Calculated properties

1. chalcopyrite zinc silicon phosphide: r²SCAN density 3.41 g/cm³, energy above competing phases -156 meV/atom, cohesive energy 3.63 eV/atom; vs expt.: density = 3.39 g/cm³ (X-ray)